formula	space group	method	result
La4Ru	No. 141	r²SCAN+rVV10, for its lowest face	surface energy 0.79 J m-2; workfunction ϕ 2.80 eV
AlAuMg2	No. 63	r²SCAN, for its lowest face	surface energy 0.85 J m-2; workfunction ϕ 4.15 eV
AsLa4Te3	No. 65	r²SCAN+rVV10, for its lowest face	surface energy 0.65 J m-2; workfunction ϕ 2.80 eV
O5SbTa	No. 15	r²SCAN, for its lowest face	surface energy 1.01 J m-2; ionisation energy (IE) for this crystal face 6.86 eV
Br5O3Rb12	No. 189	r²SCAN+rVV10, for its lowest face	surface energy 0.18 J m-2; workfunction ϕ 2.10 eV
Li4ZnSi	P-3m1	r²SCAN, for its lowest face	surface energy 0.57 J m-2; workfunction ϕ 2.39 eV
Ba5O6Sr	No. 12	r²SCAN, for its lowest face	surface energy 0.41 J m-2; ionisation energy (IE) for this crystal face 3.19 eV
Zr2InN	P63/mmc	r²SCAN, for its lowest face	surface energy 1.47 J m-2; workfunction ϕ 3.68 eV